First-principles data

formula; functional; remark; log10 of the reverse rate constant in s⁻¹ at 300 °C, per site at unit coverages
the reaction MoHOCl2* → MoOCl2* + H* on Mo(110); harmonic transition-state theory on r2SCAN+rVV10//rev-vdW-DF2; "the same calculation in rev-vdW-DF2 missed its lab check on barriers; only an estimate, as no saddle converged"; 11.4